Task: estimate the PBEsol ΔSCF on r²SCAN+rVV10 geometries result for a surface Pt atom (bonded to H and 9 Pt, and to Si of the adsorbate; 0.2 Å above the adsorbate-free surface's top heavy atom; one of 2 alike) beside reacted SiH2Cl2 (split into Cl2Si (on Pt) and 2 × H (on Pt)) on clean Pt(111) (coverage 0.94 × 10¹⁴ cm⁻²) (remark: its lab check passed, but had no case like this; other products may be lower).
Answer: Pt 4f7/2 core-level binding energy relative to E$_F$ (calibrated against one experimental peak) 71.59 eV and Pt 4f7/2 chemical shift referenced to the substrate's own Pt 4f7/2 line 0.52 eV

Task: estimate the PBEsol ΔSCF on r²SCAN+rVV10 geometries result for a Co atom (in CoHS; bonded to S, and to 2 O of the surface) of the adsorbed product of the step O-Co(C5H5)* + H2S → O-Co(SH)* + CpH (earlier: CoCp2 binds at O-H and loses Cp as CpH) on silanol-terminated SiO$_2$ (α-cristobalite, (101) face) with 4.9 single ≡Si–OH sites per nm² (coverage 0.61 × 10¹⁴ cm⁻²) (remark: not checked against measurements; the product may have lower forms; less sure, as electrons probably drifted into a level that the hole pulls down; about the mean of a spin-split line; functionals disagree widely; less sure for a transition metal in a compound).
Answer: shift in Co 2p3/2 binding energy relative to 7-fold C-coordinated Co in gaseous dicarbonyl(cyclopentadienyl)cobalt -0.11 eV